DFT results

BN in F-43m, C on B's site next to Mg on B's site, charge -1, spin 1/2, about C1 symmetry, nucleus: B with 4 N at 1.54 to 1.57 Å, 2.31 Å from the atom with the most spin by DFT-HSE06 (remark: this charge is never the stable one) -> e²qQ/h for ¹¹B 0.28 MHz, nuclear quadrupole coupling asymmetry η 0.77, N↑ − N↓ in the atom's Voronoi cell 0.021 electrons, site-projected net spin of s character (PAW sphere) 0.003 electrons, p contribution to the site's PAW-sphere spin magnetisation 0.006 electrons